r²SCAN+D3(BJ) run on InAlN2 (space group P3m1), neutral Al vacancy, 36-atom cell finished: total spin magnetic moment of the cell = 3 Bohr magnetons, largest on-site spin moment = 0.508 Bohr magnetons
PBEsol run on wurtzite cadmium monosulfide (space group #186), Sb_S, on 1 of 18 sublattice sites (remark: doubtful: the moment doesn't fit the electron count, so bands are partly filled on this k-mesh) finished: total spin magnetic moment of the cell = 0.842 Bohr magnetons, largest on-site spin moment = 0.174 Bohr magnetons
r2SCAN run on CaF2 (space group Fm-3m), S substituting for F, 1 in 16 finished: total spin magnetic moment of the cell = 1 Bohr magnetons, largest on-site spin moment = 0.511 Bohr magnetons
PBE run on Ca1 Cl1 F1, neutral V_F (site 1 of 3) in a sheet, supercell size: 36 atoms (remark: doubtful) finished: total spin magnetic moment of the cell = 0.108 Bohr magnetons, largest on-site spin moment = 0.006 Bohr magnetons
mBJ run on RuSe2 (ruthenium diselenide) (space group #58), I_Se, doped with 6.25% iodine (remark: doubtful: the moment doesn't fit the electron count, so bands are partly filled on this k-mesh) finished: total spin magnetic moment of the cell = 0.853 Bohr magnetons, largest on-site spin moment = 0.288 Bohr magnetons
WC run on WO3 (tungstia) (space group #129), neutral V_W, supercell size: 32 atoms (remark: doubtful: the moment doesn't fit the electron count, so bands are partly filled on this k-mesh) finished: total spin magnetic moment of the cell = 5.793 Bohr magnetons, largest on-site spin moment = 2.036 Bohr magnetons
r²SCAN+D4 run on Li3PS4 (lithium tetrathiophosphate) (space group #121), neutral V_Li (site 2 of 2), supercell size: 32 atoms finished: total spin magnetic moment of the cell = 0.992 Bohr magnetons, largest on-site spin moment = 0.062 Bohr magnetons
PBE run on ordered Ge1.5Si1.5N4 (space group #146), C_N (next to 1 Ge and 2 Si), doped with 12.5% carbon finished: total spin magnetic moment of the cell = 1 Bohr magnetons, largest on-site spin moment = 0.747 Bohr magnetons
PBE run on Ge2 Si1 (space group #156), neutral V_Si (site 4 of 4), supercell size: 36 atoms (remark: doubtful) finished: total spin magnetic moment of the cell = 0.260 Bohr magnetons, largest on-site spin moment = 0.014 Bohr magnetons
r2SCAN run on Al1 Cu2 Ga1 Se4 (space group #82), Bi_Se, on 1 of 16 sublattice sites (remark: doubtful) finished: total spin magnetic moment of the cell = 0.111 Bohr magnetons, largest on-site spin moment = 0.021 Bohr magnetons
PBE run on GaAlP2 (space group R3m), neutral Al vacancy, 28-atom cell (remark: doubtful: the moment doesn't fit the electron count, so bands are partly filled on this k-mesh) finished: total spin magnetic moment of the cell = 1.669 Bohr magnetons, largest on-site spin moment = 0.470 Bohr magnetons
r²SCAN+rVV10 run on kalsilite (KAlSiO4) (space group P63), Sb substituting for Si, 1 in 6 finished: total spin magnetic moment of the cell = 1 Bohr magnetons, largest on-site spin moment = 0.177 Bohr magnetons